Computed values

r²SCAN+rVV10 shifted to the HSE06 gap gives C₁₃H₁₅AlN₂ in P1̄, #2 a static index of refraction (electronic only) of 1.80, an electronic contribution to the dielectric constant of 3.23, an index of refraction n for 589 nm light of 1.86, an optical birefringence (λ → ∞) of 0.285, a Δn at 589 nm of 0.351 and an Abbe number Vd of 14. r²SCAN+rVV10 gives PbUS₃ in Pnma, #62 a total spin magnetic moment with spin-orbit coupling of 1.89 μB per formula unit.